orthorhombic Ti3NiIr2Ga2Al (space group No. 38) | r2SCAN meta-GGA | theoretical energy band gap: 0.0 eV
Ca2CrN3 (space group P-1) | GW (G0W0@r2SCAN) | theoretical energy band gap: 1.8 eV
Ba2ScCl7 (space group P21) | HSE06 hybrid DFT | theoretical energy band gap: 5.1 eV
hexagonal CeNiAsH2 (space group No. 194) | HSE06 hybrid DFT | theoretical energy band gap: 0.0 eV
CuS3O9 (space group Cc) | r2SCAN meta-GGA | theoretical energy band gap: 1.4 eV
orthorhombic AgBiSnS4 (space group No. 74) | HSE06 hybrid DFT | theoretical energy band gap: 0.8 eV
Rb2MgPu3O12 (space group R-3m) | HSE06 hybrid DFT | theoretical energy band gap: 2.7 eV
monoclinic MoAs2 (space group No. 12) | HSE06 hybrid DFT | theoretical energy band gap: 0.0 eV; vs measured: band gap = 0 eV (a metal, no gap)
rhombohedral Tl2BiInBr6 (space group No. 146) | r2SCAN+rVV10 | theoretical energy band gap: 2.1 eV
monoclinic Rb3Ac2NpS6 (space group No. 12) | HSE06 hybrid DFT | theoretical energy band gap: 2.3 eV
C15H17NO4 (space group P-1) | HSE06 hybrid DFT | theoretical energy band gap: 3.9 eV
Ba6Sn2F (space group P21/c) | HSE06 hybrid DFT | theoretical energy band gap: 0.0 eV
MnGeO3 (space group Pmma) | HSE06 hybrid DFT | theoretical energy band gap: 2.6 eV
Eu2SnBr6 (space group R-3m) | HSE06 hybrid DFT | theoretical energy band gap: 1.7 eV
trigonal LiTlPaCl6 (space group No. 163) | HSE06 hybrid DFT | theoretical energy band gap: 3.4 eV
monoclinic RbK2PaI8 (space group No. 10) | r2SCAN+rVV10 | theoretical energy band gap: 0.5 eV
cubic Ba4As2S (space group No. 227) | HSE06 hybrid DFT | theoretical energy band gap: 1.5 eV
triclinic Sc4Ti3O12 (space group No. 1) | HSE06 hybrid DFT | theoretical energy band gap: 4.6 eV
orthorhombic NaMn2MoF8 (space group No. 65) | HSE06 hybrid DFT | theoretical energy band gap: 4.4 eV
tetragonal Rb2MoOBr5 (space group No. 107) | HSE06 hybrid DFT | theoretical energy band gap: 2.5 eV
Y7MnCl12 (space group R-3) | r2SCAN+rVV10 | theoretical energy band gap: 0.4 eV
tetragonal PtHg4Cl2 (space group No. 139) | HSE06 hybrid DFT | theoretical energy band gap: 0.0 eV
tetragonal KTeOF3 (space group No. 86) | HSE06 hybrid DFT | theoretical energy band gap: 5.7 eV
orthorhombic ScPd4Au (space group No. 65) | r2SCAN meta-GGA | theoretical energy band gap: 0.0 eV
hexagonal AlBC (space group No. 187) | HSE06 hybrid DFT | theoretical energy band gap: 0.0 eV
orthorhombic BaCu3Al2 (space group No. 63) | r2SCAN meta-GGA | theoretical energy band gap: 0.0 eV
orthorhombic MoCoNi (space group No. 44) | r2SCAN meta-GGA | theoretical energy band gap: 0.0 eV
C8H6ClNO4 (space group P-1) | HSE06 hybrid DFT | theoretical energy band gap: 4.0 eV
Mn2VSe6 (space group C2/m) | HSE06 hybrid DFT | theoretical energy band gap: 0.0 eV
triclinic K2PbCuF8 (space group No. 2) | HSE06 hybrid DFT | theoretical energy band gap: 3.9 eV
C8H9NS (space group P21/c) | HSE06 hybrid DFT | theoretical energy band gap: 4.1 eV
monoclinic PaIBr3 (space group No. 12) | r2SCAN+rVV10 | theoretical energy band gap: 0.9 eV